{"compound": "BaSbO2Cl", "space_group": "Cmcm", "method": "AMSET (on HSE06's bands)", "mobility of electrons in the photodiode [cm²/(V s)]": 10.7, "mobility of holes in the photodiode [cm²/(V s)]": 2.1}
{"compound": "rhombohedral La3BiS6", "space_group": "R-3", "system": "wavelength: 405, thickness: 500, diameter: 20, bias: 1.2, gap: HSE06, bands: semilocal, shift: 0.39", "method": "AMSET (on r²SCAN's bands)", "remark": "with an input set by hand", "mobility of electrons in the photodiode [cm²/(V s)]": 8.0, "mobility of holes in the photodiode [cm²/(V s)]": 6.5}
{"compound": "Ca2Ge3O8", "space_group": "C2/m", "method": "AMSET (on r²SCAN's bands)", "mobility of electrons in the photodiode [cm²/(V s)]": 122.5, "mobility of holes in the photodiode [cm²/(V s)]": 4.0}
{"compound": "orthorhombic BaNiO2", "space_group": "Cmcm", "system": "wavelength: 430, thickness: 400, diameter: 20, bias: 0.8, gap: HSE06, bands: semilocal, shift: -0.16", "method": "AMSET (on r²SCAN+U's bands)", "remark": "with an input set by hand", "mobility of electrons in the photodiode [cm²/(V s)]": 2.8, "mobility of holes in the photodiode [cm²/(V s)]": 2.0}
{"compound": "tetragonal HgBeS2", "space_group": "I-42d", "method": "AMSET (on r²SCAN's bands)", "mobility of electrons in the photodiode [cm²/(V s)]": 77.5, "mobility of holes in the photodiode [cm²/(V s)]": 13.1}
{"compound": "orthorhombic BaZn2As2", "space_group": "Pnma", "method": "AMSET (on r²SCAN's bands)", "mobility of electrons in the photodiode [cm²/(V s)]": 91.1, "mobility of holes in the photodiode [cm²/(V s)]": 78.2}
{"compound": "trigonal Mg2ZnO3", "space_group": "P-3m1", "method": "AMSET (on r²SCAN's bands)", "mobility of electrons in the photodiode [cm²/(V s)]": 153.8, "mobility of holes in the photodiode [cm²/(V s)]": 7.1}
{"compound": "alpha-Hf2O(PO4)2", "space_group": "C2/m", "system": "wavelength: 248, thickness: 2000, diameter: 80, bias: 5, gap: HSE06, bands: semilocal, hole mobility: 1", "method": "AMSET (on r²SCAN's bands)", "remark": "with an input set by hand", "mobility of electrons in the photodiode [cm²/(V s)]": 6.5}